Compound	System	Method	Remark	Result
non-crystalline HfO2 with 6.7 surface OH groups per square nanometer	reaction O-H* + HfCl4 → O-HfCl3* + HCl, 1.19 nm² cell, gas at 10 Pa	transition-state theory on HSE06-D3(BJ)//r2SCAN+rVV10	r2SCAN+rVV10 missed its lab check on sticking probabilities; one patch of a glass that a learned potential made	Arrhenius Ea of the reaction from the adsorbed state at 250 °C 1.15 eV; decadic logarithm of the rate coefficient in s⁻¹ for reaction out of the adsorbed state at 250 °C 1.4; log10(k_rev/s⁻¹) at 250 °C 10.2; decadic logarithm of the reaction probability per incident molecule at 250 °C 0.0
dehydrated a-SiO2 (1.4 free OH nm⁻², strained and exposed Si)	reaction Si3H8 → SiH(SiH3)2* + H* (opening one of the surface's Si-O bonds), 1.45 nm² cell, gas at 10 Pa	transition-state theory on optB88-vdW//r2SCAN+rVV10	r2SCAN+rVV10 missed its lab check on sticking probabilities; one patch of a glass that a learned potential made; the slab has a lower form	Arrhenius Ea of the reaction from the adsorbed state at 250 °C 0.55 eV; decadic logarithm of the rate coefficient in s⁻¹ for reaction out of the adsorbed state at 250 °C 6.4; log10(k_rev/s⁻¹) at 250 °C -3.0; log10 of the forward rate per site in s⁻¹ at 250 °C, ignoring the reverse reaction 0.0
TiN(111) covered by a complete O layer continuing the N sublattice, with H on one third of the O atoms	reaction O-H* + HfCl4 → O-HfCl3* + HCl at a full inhibitor layer of trimethoxy(propyl)silane (bound by Si(nPr)(OMe)3 + H* → SiC5H13O2* + CH4O; 1.8 per nm²), 1.62 nm² cell, gas at 10 Pa	transition-state theory on rev-vdW-DF2//r2SCAN+rVV10	not checked against measurements; an unconfirmed saddle; with estimated vibrations	Arrhenius Ea of the reaction from the adsorbed state at 250 °C 0.72 eV; decadic logarithm of the rate coefficient in s⁻¹ for reaction out of the adsorbed state at 250 °C 4.0; decadic logarithm of the reaction probability per incident molecule at 250 °C -8.8
amorphous Si3N4 with surface densities of 4.3 NH2 and 4.3 NH per nm²	reaction N-H* + MoO2Cl2 → N-MoO2Cl* + HCl at a full inhibitor layer of 2,2,6,6-tetramethyl-3,5-heptanedione (enol) (bound by Hthd + NH2* → C11H19O2* + NH3; 1.7 per nm²), less one molecule per cell,, 1.16 nm² cell, gas at 10 Pa	transition-state theory on HSE06-D3(BJ)//r2SCAN+rVV10	not checked against measurements; its edge-sharing tetrahedra may be unusually reactive; one patch of a glass that a learned potential made; the reference layer relaxed to a lower form; the slab has a lower form; with estimated vibrations	Arrhenius Ea of the reaction from the adsorbed state at 400 °C 1.07 eV; decadic logarithm of the rate coefficient in s⁻¹ for reaction out of the adsorbed state at 400 °C 5.2; log10(k_rev/s⁻¹) at 400 °C 10.3; EA (Arrhenius) for volatile product desorption at 400 °C 0.39 eV; log10 k_des (k_des in s⁻¹) for the gaseous product at 400 °C 12.2; decadic logarithm of the reaction probability per incident molecule at 400 °C -2.1